Calculations on InGaN2 (P3m1) (+4.5% biaxial strain in the (0001) plane, other dimensions held) with DFT-PBEsol yield a mean nearest-neighbor separation of 2.052 Å, a minimum first-shell distance around Ga of 1.956 Å and a largest Ga–ligand distance in the first coordination shell of 2.104 Å. Calculations on BrPb₂Sb (P3m1) (+1.5% biaxial strain parallel to (0001), zero out-of-plane strain) with DFT-r2SCAN yield a mean nearest-neighbor separation of 3.116 Å, a minimum first-shell distance around Br of 3.153 Å and a largest Br–ligand distance in the first coordination shell of 3.594 Å.